DFT results

Crystal  Space group  Functional  Result
GeTeSe  I2<sub>1</sub>2<sub>1</sub>2<sub>1</sub>, no. 24  r2SCAN+rVV10  volume per atom 31.0 Å³ per atom
BeSe  Pmmn, no. 59  a learned potential, on a structure that the potential relaxed and DFT didn't  V<sub>MLIP</sub> (MLIP-relaxed geometry, not DFT-relaxed) 17.50 Å³ per atom; E<sub>f</sub> (MLIP energy and geometry, not DFT-relaxed) -0.953 eV/atom; MLP-predicted formation energy with respect to competing phases for a structure relaxed by the MLP only, without DFT 83 meV/atom